Simulation summary

At the RPBE//r2SCAN+rVV10 level, the etch step (*F)2GaF2 → the surface without it + GaF3(g) (GaF3 leaving; once the site has reacted with 3 F2) on unpassivated GaSb(110) surface (1.58 nm² supercell) (remark: not checked against measurements; other bonds change too) shows a ΔE_rxn (to separated products) of 0.92 eV. According to G0W0@ωB97X-D3(BJ)//ωB97X-D3(BJ), gaseous PbI2 (name: lead diiodide) (remark: not checked against measurements) has a negative of the energy of occupied level 2 relative to vacuum, counted from the highest, degenerate levels grouped of 9.5 eV, a negative of the energy of occupied level 3 relative to vacuum, counted from the highest, degenerate levels grouped of 10.0 eV, a negative of the energy of occupied level 4 relative to vacuum, counted from the highest, degenerate levels grouped of 10.4 eV, a negative of the energy of occupied level 5 relative to vacuum, counted from the highest, degenerate levels grouped of 10.9 eV, a negative of the energy of occupied level 6 relative to vacuum, counted from the highest, degenerate levels grouped of 16.2 eV and a negative of the energy of occupied level 7 relative to vacuum, counted from the highest, degenerate levels grouped of 20.5 eV. At the optB88-vdW//rev-vdW-DF2 level, the reaction Ru(chd)(CO)3* → Ru(CO)3* + chd* on Al-terminated RuAl(100) precovered with 14.9 Al per nm² (1.61 nm² cell, chd: 1,3-cyclohexadiene) (remark: the same calculation in rev-vdW-DF2 missed its lab check on clean surfaces' barriers; the surface itself rearranges; the layer is metastable; DFT didn't follow the whole path) shows an energy barrier for the surface reaction from the adsorbed initial state of 0.35 eV. At the finite-field PBEsol level, those unreacted O-H bonds that were held in place (17 per cell) around the step O-H* + SiCl4 → O-SiCl3* + HCl on (0001)-oriented α-Al2O3 with a hydroxylated surface (15.3 bridging OH sites/nm²) (1.4 nm² surface cell) (remark: not checked against measurements; each bond is taken as a local mode) shows a total IR intensity of their stretching modes before the reaction step (electric field normal to the surface) of 85 km/mol. At the ωB97M-V without VV10//ωB97X-D3(BJ) level, gaseous PtCp2 (name: bis(cyclopentadienyl)platinum) shows a total dipole moment of 0.00 D. At the PBEsol level, polar orthorhombic (Pca21) HfO2 with La on 12.5% of the cation sites and F on 6.25% of the anion sites (stress-free, one quasi-random Hf28La4O60F4 cell, single domain, axis 1 the long one and 3 along the polarization as counted from fluorite) (remark: not checked against measurements) shows a stiffness matrix element C44 of 78 GPa, a stiffness matrix element C55 of 78 GPa and a stiffness matrix element C66 of 100 GPa. According to r2SCAN molecular dynamics, the recoil ejection of Zr from the surface of rearranged form of bare monoclinic ZrO2(001) (kick along the outward normal to the Zr atom, which has 5 Zr-O bonds to the surface and lies 0.92 Å below the highest atom, 1.07 nm² cell at 0 K, one trajectory after a recoil of 12.57 eV, the departing fragment being the kicked atoms with any ligands that hung on them, less any that have broken away) (remark: may be off, as the trajectory didn't conserve energy well) has a normal kinetic energy of the departing fragment at 10.17 fs of 10.88 eV, a normal kinetic energy of the departing fragment at 22.06 fs of 8.28 eV, a normal kinetic energy of the departing fragment at 35.79 fs of 6.08 eV, a normal kinetic energy of the departing fragment at 48.92 fs of 4.96 eV, a normal kinetic energy of the departing fragment at 66.3 fs of 3.44 eV and a normal kinetic energy of the departing fragment at 86.32 fs of 2.23 eV. At the r2SCAN level, polar orthorhombic (Pca21) Hf0.5Zr0.5O2 with Na on 6.25% of the cation sites and compensating vacancies on 4.69% of the O sites (stress-free, one quasi-random Hf15Zr15Na2O61 cell, single domain, axis 1 the long one and 3 along the polarization as counted from fluorite) (remark: not checked against measurements) shows a stiffness matrix element C44 of 65 GPa, a stiffness matrix element C55 of 60 GPa and a stiffness matrix element C66 of 81 GPa. At the HISS level, an O vacancy in amorphous In-Ga-Zn oxide (In:Ga:Zn = 5:1:6) (Fermi level at the conduction band minimum, against ½O2) (remark: a learned potential made the glass; not checked against measurements) shows a standard deviation over samples of the lowest formation energy plus long-range migration barrier, charge +2 of 0.31 eV. According to HSE06 ΔSCF on r2SCAN+rVV10 geometries, a surface O atom (bonded to Si, and to Al of the adsorbate; 0.3 Å below the adsorbate-free surface's top heavy atom) beside the adsorbed product of the step O-AlMeCl* + O3 → O-AlCl(CH2-OOOH)* (earlier: AlMe2Cl monomer binds at O-H and loses Me as CH4) on α-cristobalite SiO2(101) with 4.9 single silanols per nm² (coverage 0.61 per nm²) (remark: its lab check passed, but had no case like this; the product may have lower forms) has a BE(O 1s) relative to E_vac of the surface prior to adsorption (single-line experimental calibration) of 536.95 eV and a binding energy offset of the oxygen 1s photoemission peak from the substrate's own peak of -1.00 eV. At the rev-vdW-DF2 level, Ru(CO)5 on the (0001) surface of ruthenium precovered with 7.5 CO species per nm² (supercell area of 1.59 nm²) (remark: this method missed its lab check on clean surfaces; a ligand is bound by another atom than usual; an adsorbed state may be short-lived) shows an adsorption energy ΔE_ads (exothermic negative) of -3.59 eV. At the DD-PBE0 on HSE06 geometries level, substitutional Ca on the Al site (CaAl) in wurtzite AlN (charge +1, spin 1, about Cs symmetry, nucleus: Al with 4 N at 1.85 to 1.91 Å, 1.91 Å from the atom with the most spin, mean of 2 alike) shows a ²⁷Al C_Q of 6.46 MHz and a local spin population from Voronoi analysis of -0.005 electrons.